First-principles data

Formula, Symmetry, System, Method, Remark, Result
silicon carbide (SiC), P63mc, "W_Si at the Si core of the vacancy-type Frank partial dislocation, polytype 4H, Burgers vector b = 1/4[0001], line sense ⟨11-20⟩, fault lying in (0001), best core structure located, defects 12.3 Å apart along the core", dielectric-dependent r2SCAN hybrid on r2SCAN geometries, the same calculation in r2SCAN missed its lab check in Si, "dislocation binding energy with the Fermi level at the middle of the band gap, positive if attractive, defect charge +1 in the bulk and 0 at the dislocation core 1.74 eV"
silicon (Si), Fd-3m, "Ge substituting for Si at an undissociated screw dislocation, Burgers vector 1/2⟨110⟩, line along ⟨110⟩, core structure: glide set, reconstructed with a double period, one defect per 15.4 Å of line", DFT-r2SCAN, this method missed its lab check, "defect–dislocation binding energy for q = 0, positive for attraction 0.06 eV"